crystal & space group & system & method & remark & result & experimental value \\
\hline
PdTeS & Pca2$_1$ & - & PBEsol & - & volume per atom 21 Å^3/atom & - \\
LiVF$_3$ & R3c & - & r2SCAN & - & largest atomic spin magnetic moment 2.266 μ_B & - \\
PbTe & - & nanosheet & rev-vdW-DF2 & - & electron affinity 3.2 eV & - \\
HfTi3 & Pmmm & (110) surface, 9.7 Å film & PBE & doubtful: the cells may differ in a second way, such as a distortion that only some of them made, so their differences needn't come from the stated change & workfunction 4.4 eV & - \\
monoclinic Ag$_2$Te & - & (010) surface, 8.8 Å film & PET-MAD-S 1.6 (machine-learned potential) & - & γ$_{surf}$ 0.3 J m-2 & - \\
Hf$_2$InC MAX phase & - & (10$\bar{1}$0) surface, 14.4 Å film & PBE & - & computed energy gap 0.0 eV & bulk Hf2InC (211 MAX phase, P63/mmc): band gap 0 eV (a metal, no gap) \\
CuCrAsBr & R3m & (11$\bar{2}$0) surface, 3.7 Å film & PBE & - & electron affinity 5.1 eV & - \\
TiGeSi & C2/c & (001) surface, 8.7 Å film & PBEsol & - & workfunction 3.9 eV & - \\